{"compound": "Sn₂GeC", "space_group": "P-4m2", "method": "PET-OMat-S (machine-learned potential)", "mean atomic volume [A^3/atom]": 22.6}
{"compound": "gallium monoarsenide (GaAs)", "method": "GW (G₀W₀@PBE)", "computed band gap Eg [eV]": 0.94, "lab value": "band gap 1.42 eV (300 K, bulk)"}
{"compound": "AuMnC₂O₆", "space_group": "R-3", "method": "PET-OMat-S (machine-learned potential)", "remark": "without LO-TO splitting", "maximum zone-center phonon frequency (no LO-TO splitting) [1/cm]": 1327}
{"compound": "MoCrO₅S", "space_group": "Pm", "method": "PBE+D3(BJ)", "remark": "without LO-TO splitting", "maximum zone-center phonon frequency (no LO-TO splitting) [1/cm]": 1008}
{"compound": "WGeSi", "space_group": "Cmcm", "system": "+0.8% uniaxial strain along [100]", "method": "LDA", "mean atomic volume [A^3/atom]": 14.0}
{"compound": "WMoS₄", "space_group": "Cc", "system": "on the lattice of WMoSe4", "method": "rev-vdW-DF2", "average nearest-neighbor distance ⟨dNN⟩ [Å]": 2.443, "mean bond length between the S site and its 3 nearest neighbours [Å]": 2.448}
{"compound": "Li2AgPb", "space_group": "F-43m", "method": "rev-vdW-DF2", "E_f [eV atom⁻¹]": -0.25}
{"compound": "titanium(IV) oxide (TiO₂)", "space_group": "P4₂/mnm", "system": "on the lattice of SnO2", "method": "PW91", "computed band gap Eg [eV]": 1.53, "lab value": "unstrained TiO2 (rutile, P42/mnm): band gap 3.1 eV (nominal reported gap)"}
{"compound": "Ga₃AlP₃As", "space_group": "Cm", "system": "+3% biaxial strain in the (001) plane", "method": "PBE+D3", "computed band gap Eg [eV]": 0.97}
{"compound": "SnSi₄Ge₅", "space_group": "I-4m2", "system": "-2.4% biaxial strain in the (001) plane", "method": "GFN1-xTB (tight binding)", "min. optical phonon freq. at Γ (imag. as negative) [1/cm]": 33.94}
{"compound": "PbCdSSe", "space_group": "R3m", "system": "+3% biaxial strain in the (0001) plane, other dimensions held", "method": "r2SCAN+rVV10", "electron effective mass m* [m0]": 0.26}
{"compound": "GaBAs2", "space_group": "R3m", "system": "+2% biaxial strain in the (10-10) plane", "method": "PBEsol", "remark": "without LO-TO splitting", "maximum zone-center phonon frequency (no LO-TO splitting) [1/cm]": 611}